Calculated properties

r²SCAN gives AlCoRuZr (space group F$\bar{4}$3m) a bulk modulus B$_{0}$ of 193 GPa.
PET-OMat-S (machine-learned potential) gives GdGePt$_{3}$ (space group P4mm) a bulk modulus B$_{0}$ of 126 GPa.
SevenNet-0 (machine-learned potential) gives LaRb$_{2}$Te$_{4}$Y (space group P2/m) a bulk modulus B$_{0}$ of 21 GPa.
MACE-MPA-0 (machine-learned potential) gives Al$_{4}$MgY (space group F$\bar{4}$3m) (in the CaMgAl$_{4}$ lattice) a bulk modulus B$_{0}$ of 60 GPa.
r²SCAN predicts that Al$_{3}$Ni$_{2}$ (space group P$\bar{3}$m1) (in the Rh$_{2}$Al$_{3}$ lattice) has a bulk modulus B$_{0}$ of 82 GPa.
vdW-DF2 gives AuLa$_{3}$N$_{3}$ (space group P4/mmm) a bulk modulus B$_{0}$ of 104 GPa.
MACE-MPA-0 (machine-learned potential) gives AlPd$_{4}$U (space group F$\bar{4}$3m) a bulk modulus B$_{0}$ of 147 GPa.
PET-OMat-S (machine-learned potential) gives CN$_{3}$NbZr$_{3}$ (space group Amm2) a bulk modulus B$_{0}$ of 241 GPa.
PET-MAD-S 1.6 (machine-learned potential) predicts that Ge$_{3}$MoZr$_{4}$ (space group I4/mcm) has a bulk modulus B$_{0}$ of 126 GPa.
PBEsol predicts that LiCoC2O6 (space group R-3) has a bulk modulus B$_{0}$ of 89 GPa.
PBEsol predicts that Au$_{3}$Sn (space group Pmmn) has a bulk modulus B$_{0}$ of 124 GPa.
MACE-MPA-0 (machine-learned potential) gives Cd$_{7}$S$_{5}$Se$_{2}$ (space group C2/m) a bulk modulus B$_{0}$ of 65 GPa.
PBEsol gives AsCuN$_{2}$ (space group I$\bar{4}$2d) a bulk modulus B$_{0}$ of 168 GPa.
PET-OMat-S (machine-learned potential) predicts that AgGa$_{2}$InLa (space group Imm2) has a bulk modulus B$_{0}$ of 65 GPa.
PET-OMAD-S (machine-learned potential) gives In2GaBP4 (space group I-42m) (on the lattice of In2GaBAs4) a bulk modulus B$_{0}$ of 47 GPa.
r²SCAN predicts that AlO$_{4}$V (space group Cmcm) has a bulk modulus B$_{0}$ of 121 GPa.